First-principles data

When an Y-for-Si substitution in Si2ON2 [Cmc2_1] (each chemical potential set to the energy per atom of the pure element) is calculated with rev-vdW-DF2 with HSE06 band edges (remark: not converged with the cell's size; not checked against measurements), the defect formation energy with EF halfway between the VBM and CBM is 1.01 eV and the most stable charge state with the Fermi level at midgap is -1 e.

When lithium- and phosphorus-codoped wurtzite AlN, with 4.17% and 4.17% of cation sites occupied, respectively (no applied stress, one SQS realization with cell contents Al44Li2P2N48, uniformly poled (one domain)) is calculated with r2SCAN meta-GGA (remark: not checked against measurements), the elastic stiffness constant C11 is 385 GPa, the elastic stiffness constant C12 is 131 GPa, the elastic stiffness constant C13 is 101 GPa, the elastic stiffness constant C33 is 362 GPa and the elastic stiffness constant C44 is 118 GPa.

When an ordered monolayer of the thiol C11H22S (R-SH → RS* + H*, R = undec-10-enyl, H* on a surface anion) on bare Cu2O(111) (4.84 molecules per nm², 3 per cell) is calculated with rev-vdW-DF2 (remark: this kind of calculation missed its lab check; such changes were mostly too negative; a non-stoichiometric surface may be more stable; the molecules pull a cation off the surface, and may etch it), the work function shift ΔΦ on coating (vacuum-level step, excluding band bending) is -1.03 eV.

When an F atom (in F5W; bonded to W; one of 3 alike) of the adsorbed product of the step WF6 → WF5* + F* on Mo(110)-(2×1)-O (θ = 1/2, 3-fold hollow sites) (θ = 0.89 nm⁻²) is calculated with PBEsol ΔSCF on r2SCAN+rVV10 geometries (remark: its lab check passed, but had no case like this; the product may have lower forms), the fluorine 1s electron binding energy below the Fermi level after calibration against a single experimental peak is 684.21 eV.

We ran r2SCAN + T-matrix and Boltzmann transport on a P-for-Ga substitution in alpha-Ga2O3 (charge state 0, orientational average) (remark: this method missed its lab check) and found that its n_defect for a 10% reduction in κL at 300 K is 7.2e+19 cm⁻³.

We ran r2SCAN+rVV10 on Pca2₁ Hf0.5Zr0.5O2 with 6.25% Y on cation sites, compensated by vacancies on 1.56% of O sites (cell and ions relaxed to zero stress, single Hf15Zr15Y2O63 SQS cell, single-domain state, 1 along the long axis, 3 along P measured from the fluorite phase) (remark: not checked against measurements) and found that its elastic stiffness constant C11 is 375 GPa, its elastic stiffness constant C22 is 385 GPa, its elastic stiffness constant C33 is 380 GPa, its elastic stiffness constant C23 is 127 GPa, its elastic stiffness constant C13 is 116 GPa and its elastic stiffness constant C12 is 150 GPa.

When an S atom (in CH3O3S; bonded to 3 O and C) of reacted MeSO3H (split into CH3O3S (on Si) and H (on N)) on amorphous Si3N4 (NH2: 4.3 nm⁻², NH: 4.3 nm⁻²) (θ = 0.86 nm⁻²) is calculated with r2SCAN ΔSCF on r2SCAN+rVV10 geometries (remark: not checked against measurements; one small patch, and a learned potential made the glass; the surface is metastable, as it has a lower form; other products may be lower), the EB(S 2p3/2) − EB(S 2p3/2, S bonded to 3 O and C in gas-phase MeSO3H) is -1.65 eV, the initial-state part of the S 2p3/2 shift (relative to S bonded to 3 O and C in gaseous MeSO3H) is -0.41 eV and the final-state (screening) part of the S 2p3/2 shift (relative to S bonded to 3 O and C in gaseous MeSO3H) is -1.24 eV.

We ran ωB97X-D3(BJ) on the gas-phase reaction Si(OCH3)3(CH2CH2CH3) + Si(OH)2(OSiH3)2 → Si(OCH3)2(CH2CH2CH3)(OSi(OH)(OSiH3)2) + CH3OH (second reactant: a molecular model of a geminal silanol; surface modeled: silica) and found that its length of the new silicon–oxygen bond in the first reaction product is 1.64 Å, its BO_Mayer(Si–O) of the new bond in product 1 is 1.14, its Hirshfeld partial charge on Si at the reaction center of the first product is 0.53 e, its length of the newly formed H–O bond in the second product is 0.96 Å and its Mayer bond index for the H-O bond formed in the second product is 0.98.

When CoCp(CO)2 adsorbed on Co/Si-terminated CoSi(100) is calculated with detailed balance with unit sticking on rev-vdW-DF2 (remark: this method missed its lab check on binding energies), the log10 of the rate constant for desorption in s⁻¹ at 200 °C is -4.8, the log10 of the rate constant for desorption in s⁻¹ at 300 °C is -0.8 and the log10 of the rate constant for desorption in s⁻¹ at 400 °C is 2.0.

We ran RPBE//rev-vdW-DF2 on the reaction Si(CH3)3(N(C(CH3)(NCH3))(CH3))* → Me-amd* + Si(CH3)3* on Ir(111) (Me-amd: N,N'-dimethylacetamidinate) and found that its saddle-point energy with respect to the gaseous reactant is 1.48 eV.

When one impact of a neutral 48 eV Ar atom on graphite(0001) (incident along the normal, aimed at a point 0.1 Å from the middle of the widest gap between the top atoms, on a line that passes 1.32 Å from C at the top and 1.36 Å from C at the top, slab at 0 K, depths below the host's highest atom, negative above it) is calculated with r2SCAN molecular dynamics (remark: one trajectory, not a mean), the depth of the incident particle at 0.9 fs is -3.17 Å, the depth of the incident particle at 5.1 fs is -2.52 Å, the depth of the incident particle at 9.5 fs is -1.87 Å, the depth of the incident particle at 14.2 fs is -1.23 Å, the depth of the incident particle at 16.4 fs is -0.98 Å and the depth of the incident particle at 22.6 fs is -0.50 Å.

When the breaking of the Si-O bond in a cluster model of SiO2, SiF3-OSi(OH)F2, on reaction with F⁻ in the aqueous phase (3 additional explicit water molecules, 1 M etchant, associative mechanism) is calculated with ωB97M-V/C-PCM//B3LYP-D4 (remark: this method missed its lab check; in ωB97M-V/SMD it lies below a neighboring minimum, so is no barrier from that side), the free energy of the H-transfer transition state TS3 relative to the isolated reactants at 25 °C is -21.1 kJ/mol.

We ran r2SCAN+rVV10 on SiH2(NEt2)2 adsorbed on bare TiN(100) (adsorbed without dissociation, 0.56/nm²) and found that its total Bader charge summed over the adsorbate atoms, net of nuclear charge is 0.08 e and its adsorption-induced work function change is -0.33 eV.

We ran HSE06-D3(BJ) on r2SCAN+rVV10 geometries on parallel-stacked bilayer MoSe2 in AbA AbA registry (ε_biaxial = -2%, registry given bottom first, anions in caps) (remark: not checked against measurements; sensitive to the layer spacing, which this method didn't relax) and found that its total energy referenced to the AbA BcB-stacked structure is 126.66 meV per unit cell.

We ran harmonic transition-state theory on optB88-vdW//rev-vdW-DF2 on the reaction CH3N* → CH3* + N* on Al-terminated RuAl(100) (remark: the same calculation in rev-vdW-DF2 missed its lab check on barriers) and found that its log10 of the forward rate coefficient in s⁻¹ at 200 °C is -4.5, its log10 of the forward rate coefficient in s⁻¹ at 300 °C is -1.3, its log10 of the forward rate coefficient in s⁻¹ at 400 °C is 0.9 and its log₁₀(k_−1/s⁻¹), reverse step, per site with θ = 1 for each reacting adsorbate, T = 300 °C is -6.5.

When Si at the coincidence interface of Mo(110) with Si-terminated 3C-SiC(111) (one solute atom per 0.84 nm², with SiC strained 2.3% and 0.2% to fit a 6:5 surface-cell match at 19.5° rotation) is calculated with r2SCAN meta-GGA (remark: this method missed its lab check; an idealized interface, with no sites tried inside the SiC; includes a transfer of charge that parted faces wouldn't have), the solute-induced change in the work of separation per solute atom in the Rice-Wang model, solute on the SiC side after fracture (negative = embrittling) is 0.08 eV and the W_sep(segregated) − W_sep(clean) per unit area, solute on the SiC fracture surface is 0.02 J m⁻².

We ran PBEsol on HSE06 geometries on H in an interstitial position neighboring an Al-for-Si substitution in alpha-quartz SiO2 [P3_221] (charge +1, spin 1/2, about C1 symmetry, nucleus: O with 1 Si at 1.67 Å and 1 Al at 1.76 Å, with the most spin) (remark: HSE06, which gave the structure, may spread the hole too far) and found that its isotropic part of the ¹⁷O hyperfine tensor is -13.0 MHz, its anisotropic ¹⁷O hyperfine coupling constant b (A∥ = a + 2b) is -54.2 MHz, its ¹⁷O nuclear quadrupole coupling e²Qq/h is -4.04 MHz and its atomic spin population (Voronoi partitioning) is 0.358 electrons.

We ran r2SCAN-D4//ωB97X-D3(BJ) on gaseous Co(allyl)(CO)⁺ (doublet, cation of: (allyl)(carbonyl)cobalt) and found that its change in electronic energy from doublet to quartet is 0.46 eV.

We ran HSE06 hybrid DFT on P on W's site in WO3 [P21/c] (remark: the host's gap is unsure; not checked against measurements) and found that its transition level ε(+3/+2) measured from the VBM is 0.95 eV, its transition level ε(+3/+2) measured down from the CBM is 2.16 eV, its transition level ε(+2/+1) measured from the VBM is 1.75 eV, its transition level ε(+2/+1) measured down from the CBM is 1.37 eV, its transition level ε(+1/-1) measured from the VBM is 1.76 eV and its transition level ε(+1/-1) measured down from the CBM is 1.36 eV.

We ran HISS on an O vacancy near the interface of HfO2 on SiO2 on Si(001) (1.1 Å into the amorphous HfO2 from interface 2, the first interface of SiO2 with HfO2, total charge +1, reaction: H in the O vacancy → the vacancy + H on a nearby anion) (remark: one path at one site in one model; not checked against measurements) and found that its ΔE‡ (forward) is 3.27 eV.

We ran HISS + transition-state theory with r2SCAN prefactors on H interstitial defect in amorphous InGaZnO4 (simulation cell of 168 atoms, sample ID 8) (remark: a learned potential made the glass; the activation energy is too high, to judge by measurements; corrected for the glass's own relaxation) and found that its Ea(D) of the defect (q = +1, 100–400 °C) is 1.42 eV and its log D0 (base 10, D0 in cm²/s) from the Arrhenius relation D = D0 exp(-Ea/kT), q = +1, 100 to 400 °C is -1.6.

We ran r2SCAN meta-GGA on an O atom (bonded to 1 In, 1 Ga and 1 Zn; 3.81 Å from the defect) at interstitial H (charge -1; as H on metal; nearest metals Ga at 1.6 Å, In at 2.4 Å, Zn at 2.9 Å, Ga at 2.9 Å and Ga at 3.0 Å) in amorphous In-Ga-Zn oxide (In:Ga:Zn = 1:3:6) (remark: such values missed their lab check; a learned potential made the glass; usually not the lowest form at this charge) and found that its ¹⁷O QCC (C_Q) is 4.53 MHz and its EFG asymmetry parameter η is 0.77.

When the gas-phase dissociative electron attachment e⁻ + FeCpEt(CO) → FeCpEt⁻ + CO is calculated with B2GP-PLYP-D3(BJ)//ωB97X-D3(BJ) (remark: not checked against measurements; a ground state's spin is unsure; spin-contaminated; an electronic state is unsure), the thermochemical onset at 0 K is 1.64 eV.

We ran transition-state theory on RPBE with r2SCAN+rVV10's prefactor on a single Ir atom adsorbed on Ta(100) (remark: the same calculation in r2SCAN+rVV10 missed its lab check on barriers; the prefactor is assumed, and may be tenfold off) and found that its exchange rate per path with a surface atom at 25 °C is 1.6e-22 s⁻¹, its exchange rate per path with a surface atom at 100 °C is 1.2e-15 s⁻¹, its exchange rate per path with a surface atom at 250 °C is 8.2e-08 s⁻¹ and its exchange rate per path with a surface atom at 400 °C is 0.0018 s⁻¹.

We ran r2SCAN+rVV10 on wurtzite GaN with Mg on 25% of the cation sites and Mo on 8.33% of the cation sites (stress-free, one quasi-random Ga32Mg12Mo4N48 cell) (remark: this method missed its lab check; the gap is narrow, which makes responses unsure) and found that its optical dielectric constant normal to the c-axis is 6.26 and its ε∞ (E ∥ c) is 6.42.

We ran RPBE ΔSCF on r2SCAN+rVV10 geometries on an S atom (bonded to C and S; one of 2 alike) of gaseous dimethyl disulfide (Me2S2) (free molecule) and found that its vacuum-referenced S 2p3/2 core-level binding energy calibrated against one experimental peak is 169.19 eV and its XPS chemical shift of S 2p3/2 vs. S bonded to 2 H in H2S(g) is -1.01 eV.

We ran r2SCAN meta-GGA on an O atom (bonded to 3 In and 1 Ga at 1.84 to 2.46 Å) in amorphous In-Ga-Zn oxide (In:Ga:Zn = 4:1:1) (defect-free, quenched sample 2) (remark: such values missed their lab check; a learned potential made the glass) and found that its ¹⁷O QCC (C_Q) is 1.72 MHz and its EFG asymmetry parameter η is 0.74.

When AlHF2* dissociation to AlHF* + F* on the IrAl(110) surface exposing both Al and Ir is calculated with r2SCAN+rVV10//rev-vdW-DF2 (remark: the same calculation in rev-vdW-DF2 missed its lab check; a bond is so stretched that an adsorbate may be little more than its pieces; the saddle has no imaginary mode on a rigid slab), the ETS − EIS, with the adsorbed reactant as initial state is 1.14 eV.

We ran RPBE//rev-vdW-DF2 on the H-transfer step from adsorbed CHC to the Ru(10-15) surface, CHC* → C2* + H* (remark: not checked against measurements) and found that its energy of reaction with all species adsorbed separately is 0.05 eV.

When gaseous LiH (name: lithium hydride) is calculated with PBE0-D3(BJ)//ωB97X-D3(BJ) (remark: this method's mean absolute error is over its lab check's limit; more diffuse functions might bind the anion more), the electron affinity (adiabatic) is 0.44 eV.

When H_i in a-In-Zn-O (In:Zn = 1:2) (simulation cell of 156 atoms, sample ID 4) is calculated with HISS (remark: a learned potential made the glass; not checked against measurements), the (+1/-1) transition level below the conduction band minimum (most stable site for each charge state, hydride only for charge -1) is -0.84 eV and the E_CBM − ε(+1/-1), each charge state in its own ground-state site is -0.59 eV.

We ran transition-state theory on r2SCAN+rVV10 on tetrakis(dimethylamido)hafnium adsorbed on a full inhibitor layer of butylphosphonic acid (bound by BuPO3H2 + OH* → PC4H10O3* + H2O; 4.5 per nm²) on hydroxylated m-ZrO2(-111) with 4.5 × 10¹⁴ bridging OH/cm² (cell footprint 1.33 nm², gas pressure set to 10 Pa) (remark: not checked against measurements; the reference layer relaxed to a lower form; with estimated vibrations) and found that its log10 of the equilibrium fractional coverage of the molecular (non-dissociated) precursor state at 250 °C, ignoring its reactions is -8.7.